Computed values

With optB88-vdW//rev-vdW-DF2, we obtain for CH2OH adsorbed on Ru(0001) precovered with 1.3 dmpd per nm² (1.59 nm² cell, dmpd: 2,4-dimethylpentadienyl) (remark: the same calculation in rev-vdW-DF2 missed its lab check on clean surfaces; the clean surface's cell may differ in width) a ΔΔE_ads vs. clean surface (positive = weaker binding) of -0.01 eV.
Calculations on the reaction GaI* + Cl* + HI(g) → GaI2* + HCl(g) at a top Ga atom (originally bonded to 3 N and 2 Cl) on GaN(0001) with 3 Cl per 4 outermost Ga atoms (1.05 nm² cell) with HSE06-D3(BJ)//r2SCAN+rVV10 (remark: not checked against measurements; a state may be metastable; the polar slab has an unscreened field) yield a reaction energy of ligand uptake of 3.22 eV.